DFT results

[r²SCAN+D3(BJ)] SSb2Se2 (space group R-3m): atomic volume = 26 A^3/atom
[r²SCAN] Co2Cu3Ti3 (space group P-62m): atomic volume = 13 A^3/atom